First-principles data

CaMgTeSO₈ in P3m1
functional: r2SCAN meta-GGA
me*: 0.59 mₑ

Au2HgO4 in I41/a
functional: optB88-vdW
me*: 0.33 mₑ